Simulation summary

gaseous FeH2(CO)2⁻, doublet, anion of: dicarbonyldihydridoiron by PBE0-D3(BJ)//ωB97X-D3(BJ) => ΔE_elec (quartet − doublet) 0.40 eV
gaseous NiCpF⁺, doublet, cation of: (cyclopentadienyl)fluoronickel by B2GP-PLYP-D3(BJ)//ωB97X-D3(BJ) => ΔE_elec (quartet − doublet) 0.42 eV